* ZrVRh6 in P4/mmm, neutral Zr-on-V antisite, 32-atom cell: HISS density of states within about 0.4 eV of the Fermi energy 0.461 states/eV per atom